Calculated properties

formula  space group  functional  incompressibility [GPa]
AgCd2GaSe2S2  Cm  r²SCAN+rVV10  52
Cr3VO6  R-3  r²SCAN+U  231